Simulation summary

compound; symmetry; functional; calculated VBM–CBM gap [eV]
ordered SrSe0.8S0.2; I4/mmm, no. 139; hybrid DFT (HSE06); 3.09
C16H28CoN2O8; P-1, no. 2; r²SCAN+rVV10; 1.69
cesium beryllium bromide (CsBeBr3); C2/m, no. 12; hybrid DFT (HSE06); 6.16
La5Ru2Au intermetallic; I4/mcm, no. 140; DFT (r2SCAN); 0.00
LaRu2Ga5 intermetallic; Immm, no. 71; DFT (r2SCAN); 0.00
Fr2Cd2Te2S; C2/m; hybrid DFT (HSE06); 2.31
TaP2O7; Pa-3; DFT (r2SCAN); 0.39
Ca5Cu2Ir2O12; P1; DFT (r2SCAN); 0.38
antifluorite magnesium plumbide; -; hybrid DFT (HSE06); 0.22
yttrium gallium silicide (Y4Ga3Si); Pmm2, no. 25; DFT (r2SCAN); 0.00
protactinium iron phosphide (PaFe4P12); Im-3, no. 204; hybrid DFT (HSE06); 1.11
Sr13Rh2 intermetallic; P-1, no. 2; DFT (r2SCAN); 0.00
Na2AcPuSe4; P2/m; hybrid DFT (HSE06); 2.17
iron rhodium arsenide (FeRhAs6); C2/m, no. 12; hybrid DFT (HSE06); 0.00
yttrium nickel titanium oxide (Y2NiTiO6); R3, no. 146; r²SCAN+U; 3.58
rubidium sodium yttrium bromide (Rb2NaYBr6); P2_1/c, no. 14; hybrid DFT (HSE06); 5.74
RbCd2GaO4; I-42m; DFT (r2SCAN); 1.37
ordered Cs0.5Na0.5OsO4; P-3m1, no. 164; hybrid DFT (HSE06); 1.55
Hf5S8; C2/m; DFT (r2SCAN); 0.00
FeGeP6; C2/m, no. 12; hybrid DFT (HSE06); 0.00
cesium yttrium scandium selenide (Cs3YSc2Se6); C2/m, no. 12; r²SCAN+rVV10; 1.78
calcium chromium sulfide (CaCr4S8); R-3m, no. 166; hybrid DFT (HSE06); 0.00
Fe2TiV3P6O24; P1, no. 1; r²SCAN+U; 0.32
Sr3Mg7Sn4 intermetallic; C2/m, no. 12; hybrid DFT (HSE06); 0.00
sodium cerium plutonium sulfide (NaCePu2S4); P2/m, no. 10; hybrid DFT (HSE06); 0.00
Sc4Pt3Ga intermetallic; R-3m, no. 166; DFT (r2SCAN); 0.00
calcium rhodium platinum nitride (Ca2RhPtN); P4/mmm, no. 123; hybrid DFT (HSE06); 0.00
K2SnCl2F4; I4/mmm; hybrid DFT (HSE06); 6.12
Si2Te2I; P-1; hybrid DFT (HSE06); 1.94
barium yttrium manganese oxide (BaYMn2O5); P4/mmm, no. 123; hybrid DFT (HSE06); 0.00
Zr6C5N; C2/m, no. 12; DFT (r2SCAN); 0.00
Rb2TeSe2; Cmc2_1, no. 36; hybrid DFT (HSE06); 1.47